ωB97M-V with measured sublimation enthalpies and rev-vdW-DF2's formation energy of the solid run on reaction 2 NiCp2(g) + SiHCl3(g) + 3 H2(g) → Ni2Si(s) + 4 CpH(g) + 3 HCl(g) (remark: this method missed its lab check) finished: enthalpy change of the reaction at 298 K = -0.90 eV
CCSD(T) with measured sublimation enthalpies run on the reaction Ru(acac)2(CO)2(g) + 1/9 (CH3)3CNH2(g) → Ru(s) + Hacac(g) + 16/9 CH3CCH(g) + 2 CO2(g) + 1/9 HCN(g), Hacac: acetylacetone (enol), acac: acetylacetonate finished: enthalpy change of the reaction at 298 K = 3.00 eV
CCSD(T) with measured sublimation enthalpies run on the reaction MoCl5(g) + 5/4 CH3OH(g) → Mo(s) + 5/4 CO(g) + 5 HCl(g) finished: enthalpy change of the reaction at 298 K = 0.17 eV
CCSD(T) with measured sublimation enthalpies run on reaction IrF6(g) + 3/2 CH3OH(g) → Ir(s) + 3/2 CO(g) + 6 HF(g) finished: enthalpy change of the reaction at 298 K = -6.48 eV
ωB97M-V with measured sublimation enthalpies run on the reaction Rh(CH2CHCH2)3(g) + 51/4 O2(g) → Rh(s) + 9 CO2(g) + 15/2 H2O(g) (remark: this method missed its lab check) finished: enthalpy change of the reaction at 298 K = -57.28 eV
CCSD(T) with measured sublimation enthalpies and rev-vdW-DF2's formation energy of the solid run on the reaction Ni(dmap)2(g) + 2/3 Si3H8(g) → NiSi2(s) + 2 CH3N(CH3)CH2C(CH3)O(g) + 11/3 H2(g), dmap: 1-dimethylamino-2-propoxide finished: enthalpy change of the reaction at 298 K = -0.33 eV
CCSD(T) with measured sublimation enthalpies and rev-vdW-DF2's formation energy of the solid run on reaction RuCl2(CO)3(g) + 3 [Al(CH3)2Cl]2(g) → RuAl2(s) + 4 Al(CH3)Cl2(g) + 3 CO(g) + 8 CH3(g) finished: enthalpy change of the reaction at 298 K = 14.61 eV
ωB97M-V with measured sublimation enthalpies and rev-vdW-DF2's formation energy of the solid run on reaction 2/3 Ru3(CO)12(g) + 3 SiH4(g) → Ru2Si3(s) + 8 CO(g) + 6 H2(g) (remark: this method missed its lab check) finished: enthalpy change of the reaction at 298 K = -0.69 eV
ωB97M-V with measured sublimation enthalpies and rev-vdW-DF2's formation energy of the solid run on reaction 13/3 Al(CH3)3(g) + TiF4(g) → Al3Ti(s) + 4/3 AlF3(g) + 13/2 C2H6(g) (remark: this method missed its lab check) finished: enthalpy change of the reaction at 298 K = -4.55 eV
CCSD(T) with measured sublimation enthalpies and rev-vdW-DF2's formation energy of the solid run on the reaction 2 RuCl4(g) + 7 [Al(CH3)2Cl]2(g) → Ru2Al3(s) + 11 Al(CH3)Cl2(g) + 17 CH3(g) finished: enthalpy change of the reaction at 298 K = 20.88 eV
CCSD(T) with measured sublimation enthalpies and rev-vdW-DF2's formation energy of the solid run on the reaction Ni(PF3)4(g) + 2 Al(CH3)2Cl(g) + 3/2 H2(g) → NiAl(s) + Al(CH3)Cl2(g) + 4 PF3(g) + 3 CH4(g) finished: enthalpy change of the reaction at 298 K = -1.03 eV
ωB97M(2) with measured sublimation enthalpies and rev-vdW-DF2's formation energy of the solid run on the reaction NbI5(g) + 13/2 SiH2I2(g) → NbSi2(s) + 9/2 SiI4(g) + 13/2 H2(g) (remark: the same calculation in ωB97M-V missed its lab check) finished: enthalpy change of the reaction at 298 K = -2.56 eV